Calculated properties

Ga4Y3Zn4 (No. 71) by r2SCAN meta-GGA → nearest-neighbour Zn–Ga distance 2.42 angstrom, nearest-neighbour Y–Ga distance 3.09 angstrom, nearest-neighbour Y–Zn distance 3.14 angstrom
CuHgMn2O6 (C2/m) by r2SCAN+U → nearest-neighbour Mn–O distance 1.83 angstrom, nearest-neighbour Cu–O distance 1.94 angstrom, nearest-neighbour Hg–O distance 2.04 angstrom